Computed values

At the MACE-MPA-0 (machine-learned potential) level, Ni₂RuCuAl₂ in P-4m2 shows a formation energy of 0.0 eV/atom.

At the PET-OMat-S (machine-learned potential) level, Li₂CuI₃ in P-3m1 (remark: without LO-TO splitting) shows a highest zone-center phonon frequency of 295 cm-1.

At the PBEsol level, Sr₂FeVO₆ in P4/mmm shows a formation energy of -2.5 eV/atom.

At the PBE level, ScLuBiAlO6 in R3 shows a density of 7.338 g/cm³, a mean distance to the nearest neighbour of 2.043 Å, a lattice constant a of 5.533 Å and a lattice constant c of 14.13 Å.

According to PBE, CdZnSSe in P3m1 (+2.4% biaxial strain in the (0001) plane, other dimensions held) has a mean distance to the nearest neighbour of 2.475 Å, a shortest distance from S to its first shell of neighbours of 2.375 Å and a longest distance from S to its first shell of neighbours of 2.589 Å.

At the PBE+D3(BJ) level, GeSSe in P3m1 (remark: doubtful) shows an elastic constant C11 of 129.8 GPa and a Poisson's ratio (Hill average) of 0.258.

At the PET-OMat-S (machine-learned potential) level, SrSbFeMnO₆ in R3 shows a volume of 12 Å³/atom.

At the PBEsol level, ZrTiO₄ in P2/c (+2% biaxial strain in the (010) plane) (remark: doubtful) shows a hole mass (harmonic mean over directions) of 1.775 m_e.